Simulation summary

| Crystal | Symmetry | Case | Method | Vacuum work function [eV] |
|---|---|---|---|---|
| TiMoC2 | R-3m | (11-20) surface, 6.1 Å film | DFT-PBEsol | 4.19 |
| (10-10)-oriented intermetallic LiAg surface | R-3m | 4.2 Å film | DFT-PBEsol | 3.73 |
| lanthanum nickel silicide (LaNiSi2) | Cmcm | (001) surface plane, 6.2 Å film | DFT-PBE | 3.75 |
| (001)-oriented r-TiAl2 surface | - | 6.0 Å film | DFT (LDA) | 4.52 |